Computed values

## InAlS3 [R3c], (11-20) surface, 12.7 Å film
GGA-PBEsol results
remark: doubtful: it includes the strain energy of another functional's geometry
specific surface energy: 0.57 J/m^2

## TiTa2W3(100) [P2/m, monoclinic], 11.2 Å film
EAM (force field) results
specific surface energy: 2.81 J/m^2

## PdAg2(001) [Immm, orthorhombic], 8.6 Å film
GGA-PBEsol results
remark: doubtful: it includes the strain energy of another functional's geometry
specific surface energy: 1.29 J/m^2

## alpha-quartz SiO2(0001) [P3121, trigonal], 7.3 Å film
GGA-PBEsol results
specific surface energy: 2.39 J/m^2
lab value: SiO2 (quartz, P3121): mean surface energy = 0.78 J/m² (powder)

## CaNiGeH(100) [P4/nmm, tetragonal], 7.9 Å film
MS2 results
remark: doubtful: it includes the strain energy of another functional's geometry
specific surface energy: 1.05 J/m^2

## Zr2CO(10-10) [R-3m, rhombohedral], 4.7 Å film
GGA-PBE results
specific surface energy: 2.34 J/m^2

## InCu3O2(0001) [R-3m, rhombohedral], 16.2 Å film
GGA-PBEsol results
specific surface energy: 0.16 J/m^2

## thortveitite-type In2Ge2O7(110) [C2/m, monoclinic], 16.0 Å film
GGA-PBE results
specific surface energy: 0.77 J/m^2

## corundum-type In2O3(0001) [R-3c, rhombohedral], 14.8 Å film
GGA-PBE results
specific surface energy: 1.03 J/m^2

## PdNiGe2(100) [Pmn21, orthorhombic], 7.0 Å film
GGA-PBEsol results
specific surface energy: 1.48 J/m^2

## LaB6 [Pm-3m], (110) surface, 5.8 Å film
GGA-PBEsol results
specific surface energy: 3.06 J/m^2

## PtAu [P4/mmm], (101) surface, 3.7 Å film
GGA-PBEsol results
specific surface energy: 1.60 J/m^2